Calculated properties

Within r²SCAN, DyAl3 [P63/mmc] is found to have a bare intraband plasma frequency ħω_p of 4.48 eV, a minimum unscreened plasma energy over polarizations of 4.26 eV, a lowest plasmon frequency of 15.13 eV, a solar absorptance of an opaque sample of 38 %, a luminous transmittance of a 10 nm thick film of 15 % and a hyperbolic window width of 0.00 eV. Cl$_{8}$CsGe$_{2}$Y [P$\bar{1}$] was studied in r2SCAN+rVV10 shifted to the HSE06 gap, where its photon energy at which the direct absorption coefficient reaches 1 μm⁻¹ equals 4.40 eV, its theoretical E$_{onset}$ − E$_{g}$ equals 0.05 eV, its photon energy at which the direct absorption coefficient reaches 10 μm⁻¹ equals 4.53 eV, its direct absorption coefficient at 589 nm equals 0.00 per μm and its ideal solar cell efficiency for a 0.5 μm thick absorber with direct absorption only equals 0.0 %.